Simulation summary

Within rSCAN, beta-silicon nitride in P6₃/m (at 5 GPa) is found to have a hole mass (harmonic mean over directions) of 1.008 m_e.